First-principles data

When the gas-phase reaction GeCl3(O2CH) → GeCl3 + O2CH is calculated with ωB97M(2)//PBE0-D3(BJ) (remark: not checked against measurements), the BDE_298 is 381.1 kJ/mol. We ran PBE0-D3(BJ) on the gas-phase reaction WCl5(NH2Me) → WCl5 + MeNH2 (remark: this method missed its lab check; spin-orbit coupling is treated only roughly) and found that its BDE_298 is 128.7 kJ/mol and its entropy of reaction, ΔS_rxn (T = 298 K, P = 1 bar) is 161 J/(mol K).